Simulation summary

PBE+U+D4 gives Cs2AuCuO2 (C2/m) a bulk modulus B0 of 19 GPa.